DFT results

compound	case	theory	remark	result
α-cristobalite SiO₂(101) slab bearing 4.9 single silanols (≡Si-OH) per square nanometer of surface	band of the antisymmetric C-H stretch of CH3 bonded to C (2 modes per cell) at the reacting site after the step O-H* + Hf(MeCp)2Me(OMe) → O-Hf(MeCp)Me(OMe)* + MeCpH, 1.6 nm² cell	r2SCAN+rVV10	such values missed their lab check in r2SCAN+rVV10; the product may have lower forms	harmonic wavenumber of the band's lowest mode 3076 cm-1; harmonic wavenumber of the band's highest mode 3103 cm-1; harmonic wavenumber (as seen by a field normal to the surface) 3082 cm-1; harmonic wavenumber (as seen by a field parallel to the surface) 3095 cm-1
β-Si3N4(0001) with 6.0 OH and 6.0 NH per nm²	band of the Si-O stretch of OH bonded to Si (mixed with the antisymmetric Si-N stretch of NH bonded to two Si; the lower in wavenumber of 2 such; 6 modes per cell), 1.5 nm² cell	r2SCAN+rVV10	such values missed their lab check in r2SCAN+rVV10	harmonic wavenumber of the band's lowest mode 880 cm-1; harmonic wavenumber of the band's highest mode 886 cm-1
ruthenium(0001) carrying a quarter monolayer of oxygen in hcp hollows, (2×2)	band of the rock of CH3 bonded to C (mixed with the wag of CH2 bonded to C and Zn; the 2nd highest in wavenumber of 4 such; 2 modes per cell) at the reacting site after the step ZnEt2 → ZnEt* + Et*, 1.0 nm² cell	r2SCAN+rVV10	such values missed their lab check in r2SCAN+rVV10; the product may have lower forms	harmonic wavenumber of the band's lowest mode 1158 cm-1; harmonic wavenumber of the band's highest mode 1167 cm-1
Si(100)-2×1 saturated with one OH and one H per dimer (OH groups aligned on one side of the row)	band of the bend of SiH bonded to three Si (4 modes per cell) at the reacting site after the step O-H* + O-MoO2Cl* → (O)2MoO2* + HCl (earlier: MoO2Cl2 binds at O-H and loses Cl as HCl), 1.2 nm² cell	r2SCAN+rVV10	the product may have lower forms	harmonic wavenumber of the band's lowest mode 605 cm-1; harmonic wavenumber of the band's highest mode 627 cm-1